compound & symmetry & system & theory & remark & result \\
\hline
YbBi₂O₄Br & No. 123 & - & r²SCAN+rVV10 & - & density of states within about 0.4 eV of the Fermi level 0.407 states/eV per atom \\
K₂Na₂SSe & No. 99 & Te replacing S (Te(S)), sublattice concentration 1/4 & SevenNet-l3i5 (machine-learned potential) & - & substitution energy 0.35 eV \\
UPd₅Al₂ & No. 69 & neutral N interstitial (Nᵢ), 32 atoms/cell & PBEsol & - & density of states within about 0.4 eV of the Fermi level 0.963 states/eV per atom; spin polarisation near the Fermi level 64.18 %; net spin moment of the cell 6.924 μB; largest spin moment on one atom 1.768 μB \\
Ti₄GeC₂P & No. 187 & neutral Ti-site vacancy (V(Ti)) (site 1 of 2), 32-atom cell, μ_i = μ_i(pure element) & BEEF-vdW & doubtful: it includes the strain energy of another functional's geometry & formation energy 5.40 eV \\
LaAuO & No. 166 & - & MACE-MPA-0 (machine-learned potential) & - & bulk modulus 82 GPa \\
BaW₂O₆ & No. 12 & Cs replacing Ba (Cs(Ba)), sublattice concentration 1/4 & HSE06 & - & computed gap between filled and empty levels 0.000 eV \\
Cs₂Tl₃Br₅ & No. 12 & Pb replacing Tl (Pb(Tl)) (6-fold site), sublattice concentration 1/9 & BLYP & doubtful: it includes the strain energy of another functional's geometry & substitution energy 1.90 eV \\
Ge₄SeSTe₂ & - & ultrathin sheet & rMS-RPBEl & doubtful: it includes the strain energy of another functional's geometry & formation energy -0.06 eV/atom \\